formula, symmetry, system, functional, result
lithium iron oxide LiFe₃O₄, P1, -, r2SCAN+U, density ρ 5.13 g/cm^3; E_hull (compound itself excluded from the hull) 22 meV/atom
strontium titanium hydride Sr₂TiH₆, P-3m1, -, PBE, density ρ 3.45 g/cm^3; E_hull (compound itself excluded from the hull) 140 meV/atom; E_coh per atom 2.84 eV atom⁻¹; N(EF) 0.36 per eV per atom
titanium aluminum antimonide Ti₅AlSb₃, P6₃/mcm, -, r²SCAN, density ρ 6.51 g/cm^3; E_coh per atom 4.41 eV atom⁻¹; N(EF) 0.587 per eV per atom
SrCaCo2O5, P1, -, r2SCAN+U, density ρ 4.78 g/cm^3; E_hull (compound itself excluded from the hull) 42 meV/atom
tantalum aluminum boride TaAl₂B₆, P6/mmm, non-spin-polarized, PBE, density ρ 6.27 g/cm^3; E_coh per atom 6.08 eV atom⁻¹; N(EF) 0.14 per eV per atom
potassium gold sulfide K₂Au₄S₃, P-42₁m, -, r²SCAN, calculated minimum direct band gap 2.23 eV
mercury manganese sulfide Hg₃Mn₂S₃, Cm, -, r2SCAN+rVV10, E_form -0.54 eV atom⁻¹
lithium nickel hydride Li₃NiH₅, P4/mmm, -, r²SCAN, average volume per atom 7.9 A^3/atom
intermetallic SmMg₃CuCd, Cmmm, -, r²SCAN, average volume per atom 21.9 A^3/atom
WCrO₃F₃, P1, -, r2SCAN+U, calculated band gap 2.35 eV
Cr₂CuSe₂SCl, P4₁, -, r²SCAN, calculated band gap 0.78 eV
magnesium zinc nitride MgZn₂N₂, P-3m1, -, HSE06, E_form -0.20 eV atom⁻¹
SbO₅P, C2/c, -, r²SCAN, total magnetic moment per atom 0.00 μB/atom
Th5B2C2, P2/m, -, r²SCAN, total magnetic moment per atom 0.00 μB/atom
lithium copper iron fluoride LiCuFeF₆, Pc, -, r²SCAN, average volume per atom 10.9 A^3/atom
ordered CaMnSb₀.₅As₁.₅, Pmn2₁, -, r2SCAN+rVV10, total magnetic moment per atom 0.00 μB/atom